Computed values

Task: estimate the r2SCAN+rVV10 result for P6/mmm TaB2 (10-12)/Pm-3n V3Ge (100).
Answer: separation work 4.41 J/m2, shortest interfacial contact distance 2.12 angstrom and contact potential across the interface 0.54 eV

Q: What does r2SCAN+rVV10 give for Cmmm Nb5B6(010) on Fd-3m SrPd2(110)?
A: The separation work is 3.20 J/m2, the shortest interfacial contact distance is 2.52 angstrom and the contact potential across the interface is 0.65 eV.

Task: estimate the r2SCAN+rVV10 result for Ga(010) on B-ended AlB2(0001) (aluminium diboride structure).
Answer: ideal work of separation (W_sep) 2.08 J/m2, work of adhesion (capped at twice the metal surface energy) 2.08 J/m2 and equilibrium interfacial distance d0 1.98 angstrom

Q: What does r2SCAN+rVV10 give for Pm-3m CoAl (100)/R-3 La4Ti3O12 (0001) (remark: this method failed a lab check: work of separation)?
A: The separation work is 2.17 J/m2.